First-principles data

| crystal | symmetry | case | theory | remark | result |
|---|---|---|---|---|---|
| LaAuO3 | No. 11 | - | optB88-vdW | doubtful | conduction-band effective mass 1.81 m_0 |
| Ti3NbV2Bi2 | No. 107 | - | DFT (PBEsol) | - | incompressibility 133 GPa |
| Au10InSn | No. 12 | - | r2SCAN meta-GGA | - | formation energy 0.0 eV/atom |
| Hg3Zn3S4Te2 | No. 8 | - | optB88-vdW | - | formation energy -0.5 eV/atom |
| NbO2F | No. 74 | - | DFT (PBEsol) | - | V/N 15 Å^3/atom |
| AlInV2O8 | C2/m | - | DFT (PBEsol) | - | V/N 12 Å^3/atom |
| WNbMoAl | No. 99 | - | MACE-MPA-0 (machine-learned potential) | - | V/N 16 Å^3/atom |
| InAlO3 | No. 148 | - | DFT-LDA | - | harmonic mean of the directional hole effective masses 2.151 m_0 |
| PbCdSn2Se4 | No. 12 | - | DFT-LDA | - | V/N 25 Å^3/atom |
| Ba2IrAgN | No. 123 | - | r2SCAN meta-GGA | - | N(E) within ~0.4 eV of EF 0.378 states/eV per atom |
| Pb5S2Se2Te | No. 160 | +2% [0001] uniaxial strain | HSE06 hybrid DFT | without LO-TO splitting | top zone-centre optical mode 223 cm-1 |
| ZnIn2SnP4 | No. 121 | - | r2SCAN+rVV10 | - | V/N 24 Å^3/atom |